DFT results

According to r²SCAN on r²SCAN+rVV10 geometries, a surface Zr atom (bonded to 6 O; 1.8 Å below the adsorbate-free surface's top heavy atom) beside intact adsorbed Ti(NMe2)4 on hydroxylated (-111) face of monoclinic-phase ZrO2 bearing 4.5 bridging OH groups per square nanometer (adsorbate coverage of 0.75 per nm²) (remark: a bond of the surface opens) has a ground-state Bader charge of Zr of 2.61 e and a q_Bader(Zr) with the core hole (hole charge included) of 2.64 e.